Simulation summary

Within r2SCAN+rVV10, Ti lattice-matched in-plane to an Ta(110) substrate is found to have a lower principal misfit strain (positive if stretched) (against its own hcp (0001)) of -8.1 %, a higher principal misfit strain (positive if stretched) (against its own hcp (0001)) of 12.5 % and a biaxial misfit strain relative to bcc (110) at equal atomic volume (tensile positive) of 1.3 %.
Within r2SCAN+rVV10, Cu lattice-matched in-plane to an Fe(110) substrate is found to have a lower principal misfit strain (positive if stretched) (against its own fcc (111)) of -7.4 %, a higher principal misfit strain (positive if stretched) (against its own fcc (111)) of 13.4 % and a biaxial misfit strain relative to bcc (110) at equal atomic volume (tensile positive) of 1.0 %.